## a bilayer of WSSe (S-W-Se from the bottom) on WSSe (Se-W-S from the bottom) sliding from AbA BcB to AbA CaC stacking, at -2% biaxial strain, sites lettered from the bottom, anions in capitals
DFT (LDA) results
remark: not checked against measurements
2D stiffness coefficient C11 of a single layer: 170.2 N/m
2D stiffness coefficient C12 of a single layer: 30.9 N/m